Calculated properties

Within DFT-r2SCAN, CaTaO2N (space group Pmc21) is found to have a binding energy Eb of the Frohlich hole polaron of 228 meV and a binding energy Eb of the Frohlich electron polaron of 139 meV. α-Si3N4 was studied in DFT-r2SCAN, where its binding energy Eb of the Frohlich hole polaron equals 278 meV and its binding energy Eb of the Frohlich electron polaron equals 138 meV. Within DFT-r2SCAN, ordered Cd0.75Zn0.25Te (space group I-42m) is found to have a binding energy Eb of the Frohlich hole polaron of 14 meV and a binding energy Eb of the Frohlich electron polaron of 6 meV. Within DFT-r2SCAN, ordered Ge0.5Si0.5O2 (space group I-4) is found to have a binding energy Eb of the Frohlich hole polaron of 633 meV and a binding energy Eb of the Frohlich electron polaron of 153 meV. Within DFT-r2SCAN, CaIn2O4 (space group Fd-3m) is found to have a binding energy Eb of the Frohlich hole polaron of 292 meV and a binding energy Eb of the Frohlich electron polaron of 88 meV. Within DFT-r2SCAN, CuPt2S4 (space group P2/m) is found to have a binding energy Eb of the Frohlich hole polaron of 2 meV and a binding energy Eb of the Frohlich electron polaron of 1 meV. Within DFT-r2SCAN, Ga3AlN4 (space group Pm) is found to have a binding energy Eb of the Frohlich hole polaron of 135 meV and a binding energy Eb of the Frohlich electron polaron of 49 meV. Mg6TiO8 (space group Fm-3m) was studied in DFT-r2SCAN, where its binding energy Eb of the Frohlich hole polaron equals 555 meV and its binding energy Eb of the Frohlich electron polaron equals 498 meV. Within DFT-r2SCAN, Cu2InBS4 (space group I-4) is found to have a binding energy Eb of the Frohlich hole polaron of 25 meV and a binding energy Eb of the Frohlich electron polaron of 11 meV. chalcopyrite AgAlSe2 (space group I-42d) was studied in DFT-r2SCAN, where its binding energy Eb of the Frohlich hole polaron equals 28 meV and its binding energy Eb of the Frohlich electron polaron equals 13 meV. GaSb was studied in DFT-r2SCAN, where its binding energy Eb of the Frohlich hole polaron equals 1 meV and its binding energy Eb of the Frohlich electron polaron equals 0.5 meV. Within DFT-r2SCAN, La6MoO12 (space group R-3) is found to have a binding energy Eb of the Frohlich hole polaron of 449 meV and a binding energy Eb of the Frohlich electron polaron of 648 meV.